Computed values

Compound  Theory  Free energy of grain boundary segregation [eV]  Segregation energy at the most favorable site [eV]  Solute-induced volume change ΔV per solute atom [Å³]
W-doped Rh at 600 K  r2SCAN  -0.170  -0.182  1.832
Se in Rh at 900 K  r2SCAN  -1.079  -1.529  2.624
B in Ru at 750 K  r2SCAN  -1.577  -2.111  8.719
S-doped Pd at 700 K  r2SCAN  -1.234  -1.600  20.245
Li in Ta at 650 K  r2SCAN  -1.040  -0.964  -3.282
Hf-doped W at 900 K  r2SCAN  -0.637  -0.766  3.582
Hg-doped Co at 400 K  r2SCAN  -0.961  -1.405  9.126
Ru-doped Ni at 750 K  r2SCAN  -0.234  -0.385  4.189
P-doped Ir at 800 K  r2SCAN  -1.868  -2.278  0.020
Si-doped Ru at 400 K  r2SCAN  -0.695  -1.092  -1.008
V-doped Cu at 450 K  r2SCAN  -0.337  -0.405  3.911
Os-doped Rh at 550 K  r2SCAN  -0.122  -0.116  0.198
Br-doped Cu at 750 K  r2SCAN  -1.093  -1.353  11.779
Zn-doped Pt at 650 K  r2SCAN  0.086  -0.097  -1.954
Be-doped Mo at 900 K  r2SCAN  -1.242  -1.775  -4.985
Bi solute in hcp Co at 600 K  r2SCAN  -0.628  -0.744  13.210
Pb-doped Ag at 650 K  r2SCAN  -0.292  -0.535  10.377
Zr-doped Ta at 700 K  r2SCAN  -0.641  -0.821  3.974
Tl-doped Ta at 750 K  r2SCAN  -0.481  -0.239  3.624
S-doped Ti at 600 K  r2SCAN  -0.277  -0.759  18.035
As solute in hcp Co at 650 K  r2SCAN  -0.132  -0.223  3.609
Mo-doped Co at 400 K  r2SCAN  -0.400  -0.824  4.617
Sn-doped Au at 500 K  r2SCAN  -0.454  -0.454  5.087
Mn-doped Al at 900 K  r2SCAN  -0.109  -0.162  -4.150
Sr-doped Ir at 750 K  r2SCAN  -2.454  -2.920  10.416
Mn-doped Pt at 700 K  r2SCAN  0.096  -0.120  -1.138
La in Pd at 800 K  r2SCAN  -0.810  -1.248  13.741
Pd in Ag at 450 K  r2SCAN  -0.013  -0.025  -3.044
Se-doped Mo at 750 K  r2SCAN  -1.430  -1.948  -0.673
Ba-doped Ag at 750 K  r2SCAN  -1.267  -1.599  26.129
Ta in W at 650 K  r2SCAN  -0.150  -0.241  1.650
Te-doped Ru at 400 K  r2SCAN  -0.981  -1.306  6.179